formula, functional, work of separation [J/m²], shortest distance across [Å], contact potential [eV]
fcc Rh(100) grown on tetragonal TiAl(110), r2SCAN+rVV10, 5.14, 2.31, 1.00